ordered Hf0.5Zr0.5O2 (space group Pc), Ta-N pair (Ta_Hf–N_O), polar orthorhombic phase, Hf and Zr in alternate (001) planes, charge +1, spin 1/2, on the O site with 2 Hf and 1 Zr at a mean 2.11 Å, about C1 symmetry, nucleus: Ta with 1 N at 2.00 Å and 6 O at 2.01 to 2.17 Å, part of the defect, 2.0 Å from the atom with the most spin
functional: r2SCAN on HSE06 geometries
remark: this charge is never the stable one
net spin on the atom (in its Voronoi cell): -0.014 electrons

4H-silicon carbide, Mg-B pair (Mg_Si–B_Si), 4H polytype, charge -2, spin 1/2, on the quasi-cubic site of Si and the quasi-cubic site of Si, about C1 symmetry, nucleus: Si with 4 C at 1.87 to 1.91 Å, 1.88 Å from the atom with the most spin
functional: HSE06
net spin on the atom (in its Voronoi cell): 0.011 electrons
net s spin on the atom (in its PAW sphere): -0.003 electrons
net p spin on the atom (in its PAW sphere): -0.008 electrons
net d spin on the atom (in its PAW sphere): 0.012 electrons

gallium phosphide, Os at the Ga position, charge 0, spin 1/2, about C3v symmetry, nucleus: Ga with 4 P at 2.36 to 2.37 Å, 3.93 Å from the atom with the most spin, mean of 3 alike
functional: DD-PBE0 on HSE06 geometries
net spin on the atom (in its Voronoi cell): 0.036 electrons

m-zirconia, Ni at the Zr position, charge +1, spin 1/2, about C1 symmetry, nucleus: Zr with 7 O at 2.03 to 2.47 Å, 2.47 Å from the atom with the most spin
functional: r2SCAN on HSE06 geometries
remark: a lower, rearranged state exists
net spin on the atom (in its Voronoi cell): -0.008 electrons

hexagonal lanthanum oxide (space group P-3m1), Ge-F pair (Ge_La–F_O), charge -1, spin 1/2, on the O site with 4 La at a mean 2.39 Å, about C1 symmetry, nucleus: La with 7 O at 2.34 to 3.10 Å, 3.72 Å from the atom with the most spin
functional: r2SCAN on HSE06 geometries
remark: this charge is never the stable one
net spin on the atom (in its Voronoi cell): 0.033 electrons

indium phosphide, Si at the P position, charge 0, spin 1/2, about Cs symmetry, nucleus: In with 1 Si at 2.55 Å and 3 P at 2.57 Å, 2.55 Å from the atom with the most spin
functional: PBEsol on HSE06 geometries
remark: sensitive to the k-mesh
net spin on the atom (in its Voronoi cell): 0.001 electrons

monoclinic gallium oxide, Ti-Ca pair (Ti_Ga–Ca_Ga), charge +1, spin 1/2, on the Ga site with 6 O at a mean 2.00 Å and the Ga site with 6 O at a mean 2.00 Å, about C1 symmetry, nucleus: Ti with 6 O at 1.81 to 2.11 Å, part of the defect, 5.12 Å from the atom with the most spin
functional: HSE06
net spin on the atom (in its Voronoi cell): 0.000 electrons

anatase TiO2 (space group I41/amd), Ni on Ti's site, charge -2, spin 1, about D2d symmetry, nucleus: Ti with 6 O at 1.83 to 2.00 Å, 3.74 Å from the atom with the most spin, mean of 4 alike
functional: HSE06
net spin on the atom (in its Voronoi cell): 0.014 electrons
net d spin on the atom (in its PAW sphere): 0.015 electrons